Computed values

Calculations on EuNi3 in R-3m with GGA-PBEsol yield a lowest optical phonon at the zone centre (negative if imaginary) of 67.08 cm⁻¹.
Calculations on MgZn3Zr4Rh4 in I4mm (-1.6% [001] uniaxial strain) with r²SCAN yield a lowest optical phonon at the zone centre (negative if imaginary) of 54.39 cm⁻¹.
With LDA, we obtain for tetragonal CHN in I4mm (at 1.5 GPa) a lowest optical phonon at the zone centre (negative if imaginary) of 297.1 cm⁻¹.
With HSE, we obtain for HfZrMoIr in P4mm a lowest optical phonon at the zone centre (negative if imaginary) of 96.44 cm⁻¹.